Calculated properties

PBEsol on HSE06 geometries gives lithium incorporated on the gallium sublattice in β-Ga<sub>2</sub>O<sub>3</sub> in C2/m, no. 12 (charge +1, spin 3/2, on the Ga site with 4 O at a mean 1.84 Å, about Cs symmetry, nucleus: Ga with 6 O at 1.93 to 2.06 Å, 4.39 Å from the atom with the most spin, mean of 2 alike) (remark: the ground state is unsure; the sign means little, as η is near 1) a C<sub>Q</sub>(⁶⁹Ga) of 10.5 MHz.